Computed values

1. cubic aluminium (Al) [#225], Ru_Al-N_i pair, 108-site supercell, 2.13 Å apart, sharing no host neighbours, N beside 3 Al: r²SCAN (remark: not checked against measurements) binding energy (positive if they attract) -0.873 eV
2. Mo [Im-3m], Al-Al pair (Al on Mo's site), 108-site supercell, 2.76 Å apart, on lattice sites 2.73 Å apart, sharing no host neighbours: RPBE on rescaled r2SCAN geometries (remark: the same calculation in r2SCAN missed its lab check on indium's pairs in Cu and Ag) binding energy (positive if they attract) -0.325 eV
3. single Ti atom on freestanding 1T-ZrS$_{2}$ monolayer with one S vacancy in the top S layer: rev-vdW-DF2 on r2SCAN+rVV10 geometries (remark: the same calculation in r2SCAN+rVV10 missed its lab check; a lower state that displaces an atom of the sheet isn't counted; a site away from the opening is lower) binding energy (at its deepest site, against the free atom, positive if bound) 5.27 eV, energy relative to an adatom on the pristine sheet (at its deepest site) -0.10 eV
4. one Bi atom on free-standing monolayer 1H-MoSe2 with one Se vacancy in the upper face: r2SCAN+rVV10 (remark: this method missed its lab check) binding energy (at its deepest site, against the free atom, positive if bound) 3.12 eV, energy relative to bulk Bi (at its deepest site) -0.58 eV, energy relative to an adatom on the pristine sheet (at its deepest site) -2.79 eV
5. cubic copper (Cu) [#225], substitutional Al-Mn pair (both on Cu sites), 108-site supercell, 2.65 Å apart, on lattice sites 2.53 Å apart, sharing 4 host neighbours: PBEsol on rescaled r2SCAN geometries (remark: the same calculation in r2SCAN missed its lab check on indium's pairs in Cu and Ag) binding energy (positive if they attract) -0.047 eV
6. one Ag atom on free-standing graphene with a single C vacancy under 4% biaxial tensile strain: r2SCAN+rVV10 (remark: this method missed its lab check) binding energy (at its deepest site, against the free atom, positive if bound) 2.74 eV, energy relative to the free atom (at the transition state for passing through) -1.09 eV, energy relative to bulk Ag (at its deepest site) 0.42 eV, energy relative to bulk Ag (at the transition state for passing through) 2.08 eV, energy relative to an adatom on the pristine sheet (at its deepest site) -2.44 eV, energy relative to an adatom on the pristine sheet (at the transition state for passing through) -0.78 eV
7. single Co atom on freestanding 1H-MoSe$_{2}$ monolayer with an Se divacancy formed by removing the top and bottom Se atoms of one column: r2SCAN+rVV10 (remark: this method missed its lab check) binding energy (at its deepest site, against the free atom, positive if bound) 3.50 eV, energy relative to the free atom (at the transition state for passing through) -2.25 eV, energy relative to bulk Co (at its deepest site) 1.39 eV, energy relative to bulk Co (at the transition state for passing through) 2.65 eV, energy relative to an adatom on the pristine sheet (at its deepest site) -1.50 eV, energy relative to an adatom on the pristine sheet (at the transition state for passing through) -0.24 eV
8. one Co atom on free-standing monolayer 1T-TiS2 with one S vacancy in the upper face: rev-vdW-DF2 on r2SCAN+rVV10 geometries (remark: the same calculation in r2SCAN+rVV10 missed its lab check) binding energy (at its deepest site, against the free atom, positive if bound) 4.84 eV, energy relative to the free atom (at the transition state for passing through) -2.56 eV, energy relative to an adatom on the pristine sheet (at its deepest site) -0.39 eV, energy relative to an adatom on the pristine sheet (at the transition state for passing through) 1.90 eV
9. lone Cd atom on a substrate-free h-BN monolayer having a single vacancy at an N site: HSE06+rVV10 on r2SCAN+rVV10 geometries (remark: the same calculation in r2SCAN+rVV10 missed its lab check) binding energy (at its deepest site, against the free atom, positive if bound) 0.41 eV, energy relative to the free atom (at the transition state for passing through) 4.50 eV, energy relative to an adatom on the pristine sheet (at its deepest site) -0.25 eV, energy relative to an adatom on the pristine sheet (at the transition state for passing through) 4.67 eV
10. cubic iridium (Ir) [#225], H_i-O_Ir defect pair (O off-center), 108-site supercell, 2.06 Å apart, sharing no host neighbours, H beside 3 Ir, O beside 3 Ir: RPBE on rescaled r2SCAN geometries (remark: not checked against measurements; may include binding to the vacancy beside O) binding energy (positive if they attract) 0.848 eV
11. isolated Ru atom on suspended defect-free single-layer 2H-MoS$_{2}$, strained 4% biaxially in tension: r2SCAN+rVV10 (remark: this method missed its lab check) binding energy (at its deepest site, against the free atom, positive if bound) 3.20 eV, energy relative to the free atom (at the transition state for passing through) -1.93 eV, energy relative to bulk Ru (at its deepest site) 3.47 eV, energy relative to bulk Ru (at the transition state for passing through) 4.74 eV
12. one Rh atom on free-standing monolayer InSe with one Se vacancy in the upper face: HSE06+rVV10 on r2SCAN+rVV10 geometries (remark: the same calculation in r2SCAN+rVV10 missed its lab check) binding energy (at its deepest site, against the free atom, positive if bound) 5.93 eV, energy relative to the free atom (at the transition state for passing through) -2.70 eV, energy relative to an adatom on the pristine sheet (at its deepest site) -2.85 eV, energy relative to an adatom on the pristine sheet (at the transition state for passing through) 0.39 eV